First-principles data

crystal  system  theory  remark  Ga Bader charge (ground state) [e]  QTAIM charge of Ga in the presence of the core hole, including the hole's charge [e]
bare GaN (101̄0) substrate  surface Ga atom (bonded to 3 N, and to F of the adsorbate; 0.1 Å below the adsorbate-free surface's top heavy atom) beside intact adsorbed BF3, adsorbate coverage of 1.01 per nm²  r²SCAN on r²SCAN+rVV10 geometries  partly dissociated, with a bond stretched by over 18%  1.68  2.00